Task: estimate the GGA-PBE result for NiCuSn2 (P-6m2) (remark: without LO-TO splitting).
Answer: maximum zone-center phonon frequency (no LO-TO splitting) 217 cm^-1

Task: estimate the SevenNet-l3i5 (machine-learned potential) result for Ca6 Co1 O12 Ti2 Zn1 (R32) (remark: without LO-TO splitting).
Answer: maximum zone-center phonon frequency (no LO-TO splitting) 665 cm^-1